| crystal | symmetry | case | method | remark | result |
|---|---|---|---|---|---|
| YSc2PtGa3Ge2 | Amm2 | (010) surface, 17.8 Å film | r²SCAN+SOC | - | work function 3.39 eV |
| W₂Mo₃S₆Se₄ | Cm | - | r²SCAN+rVV10 | - | calculated widest gap near the Fermi level 1.025 eV; calculated gap between filled and empty levels 1.025 eV |
| CaCuF₅ | C2/c | Ca-site Y, substitution level 1/4 | N12 | not the ground state; doubtful: it includes the strain energy of another functional's geometry | substitution energy -4.60 eV |
| CaYAuGe | F-43m | - | DFT (r2SCAN) | - | density of states within about 0.2 eV of the Fermi level 0.281 states/eV per atom; mean Fermi velocity 4.781 10⁵ m/s |